{"formula": "slab of orthorhombic Hf0.5Zr0.5O2 between the (001) faces of two tungsten electrodes, with a further 6.0 O atoms per square nanometre", "case": "Zr atom (bonded to 7 O at 2.04 to 2.33 Å; 3.1 Å into the orthorhombic Hf0.5Zr0.5O2 from the electrode's outer plane that the polarization points towards) in a stack", "xc": "r²SCAN", "remark": "one small model of the interface; the stack has a lower, rebuilt form", "ground-state Bader charge of Zr [e]": 2.65, "change in the atom's electron count on creating its core hole, for bands within about 1 eV of the Fermi level": 0.63}
{"formula": "a-In–Ga–Zn–O with cation ratio In:Ga:Zn = 1:2:1", "case": "O atom (neighbours Ga at 1.85 Å (which has 4 O), Ga at 1.85 Å (4 O), Ga at 2.04 Å (6 O); 2.68 Å from the defect) at an O vacancy (charge +2; the missing O was bonded to 2 In and 1 Ga; nearest metals In at 2.4 Å, Ga at 2.6 Å, Ga at 2.8 Å, In at 3.0 Å and Ga at 3.2 Å)", "xc": "r²SCAN ΔSCF", "remark": "not checked against measurements; a learned potential made the glass; without the cell's charged background, about 0.2 eV higher per unit of positive charge", "XPS chemical shift ΔE_b of the O 1s level relative to its mean in the defect-free film [eV]": 0.62}
{"formula": "reaction Si3Cl8(g) + e⁻ → SiCl3SiCl2SiCl2(g) + Cl⁻(g)", "case": "parent molecule: octachlorotrisilane", "xc": "PBE0-D3(BJ)//ωB97X-D3(BJ)", "remark": "not checked against measurements", "reaction threshold energy from thermochemistry at 0 K [eV]": 0.92}
{"formula": "the reaction Rh(EtCp)* → Rh(cyclo[C(CHCH3)CHCHCHCH])* + H* on Rh(111)", "xc": "optB88-vdW//rev-vdW-DF2", "remark": "the same calculation in rev-vdW-DF2 missed its lab check", "activation energy (E_a) relative to the adsorbed reactant state [eV]": 0.92}
{"formula": "polar orthorhombic (Pca2_1) Hf0.5Zr0.5O2, Mo on 12.5% of cation sites, compensating cation vacancies on 6.25% of cation sites", "case": "no applied stress, one quasirandom Zr14Hf12Mo4O64 supercell, lowest-energy route found for polarity inversion of 32 f.u., path unconstrained", "xc": "r²SCAN", "remark": "not checked against measurements", "energy barrier to polarisation reversal, ΔE_b [meV per formula unit]": 34.7}
{"formula": "β-Si3N4(0001) with 6.0 NH2/nm² and 6.0 NH/nm²", "case": "band of the bend of CH bonded to two C and Hf (mixed with the C-C stretch of CH bonded to two C and Hf; the highest in wavenumber of 5 such; 2 modes per cell) at the reacting site after the step N-H* + HfCp(NMe2)3 → N-Hf(C5H5)(NMe2)2* + HNMe2, lateral cell size 1.5 nm²", "xc": "PBEsol", "remark": "such values missed their lab check in r2SCAN+rVV10; the product may have lower forms", "mean harmonic wavenumber weighted by IR intensity [1/cm]": 1425}
{"formula": "Pca2₁ HfO2 with 6.25% Sr on cation sites, compensated by vacancies on 3.12% of O sites", "case": "(001) film, 0% biaxial strain, Hf30Sr2O62 SQS cell, single domain, axis 1 = long axis, axis 3 ∥ P (fluorite reference)", "xc": "PBEsol", "remark": "not checked against measurements", "C44 [GPa]": 85, "C55 [GPa]": 76, "C66 [GPa]": 105}
{"formula": "ZrN (zirconium mononitride)", "sg": "Fm-3m", "case": "Zn_Zr", "xc": "optB86b-vdW on r²SCAN geometries", "remark": "not checked against measurements", "E_sol(Zn), μ_Zn = E_bulk(Zn), μ_Zr = E_bulk(Zr) [eV]": 3.94}
{"formula": "bromine-passivated Ge(100)-2×1 surface with one bromine atom on each dimer atom", "case": "etch step (*Ge)2GeBr2 + HF(g) → (*Ge)GeBr2F + *GeH (HF breaking the Ge-Ge back bond; once the site has reacted with 1 Br2), periodic slab with a lateral area of 1.28 nm²", "xc": "r²SCAN+rVV10", "remark": "includes the strain of a crowded layer; other bonds change too; the saddle covers only a later part of the step", "Ge-F distance at the transition state (a bond that the reaction forms) [Å]": 2.01, "Ge-H distance at the transition state (a bond that the reaction forms) [Å]": 1.68, "fluorine–hydrogen separation in the transition state for the bond that breaks [angstrom]": 1.29, "scissile Ge–Ge bond length in the transition-state geometry [angstrom]": 4.69, "lower-bound value of the transition structure's imaginary frequency [1/cm]": 652}
{"formula": "amorphous InGaZnO4", "case": "O atom (bonded to 2 Ga and 2 Zn; to 1 In, 2 Ga and 2 Zn without the defect; 2.69 Å from the defect) at an O vacancy holding one H (charge -1; as H on metal; the missing O was bonded to 1 In and 3 Ga; nearest metals Ga at 2.0 Å, Ga at 2.2 Å, Ga at 2.5 Å, In at 2.5 Å and In at 2.9 Å)", "xc": "HSE06 on r²SCAN geometries", "remark": "such values missed their lab check; a learned potential made the glass; metals trap two of the electrons, and in HSE06 such forms are almost never as stable as charge +1", "¹⁷O quadrupolar coupling constant C_Q [MHz]": -2.30}
{"formula": "amorphous ternary oxide containing indium and zinc in a mole ratio of 1 to 1", "case": "In atom (bonded to 5 O; 2.92 Å from the defect) at interstitial H (charge +1; as a hydroxyl; nearest metals Zn at 2.2 Å, Zn at 2.3 Å, In at 2.4 Å, Zn at 2.8 Å and In at 2.9 Å)", "xc": "r²SCAN", "remark": "such values missed their lab check, which had only other elements; a learned potential made the glass", "indium-115 quadrupolar coupling C_Q [MHz]": 99, "η_Q": 0.89}
{"formula": "F-atom loss on electron ionization of gaseous SiF3Cl (products: SiF2Cl⁺ + F + 2 e⁻)", "xc": "PBE0-D3(BJ)//ωB97X-D3(BJ)", "remark": "not checked against measurements", "reaction threshold energy from thermochemistry at 0 K [eV]": 15.29}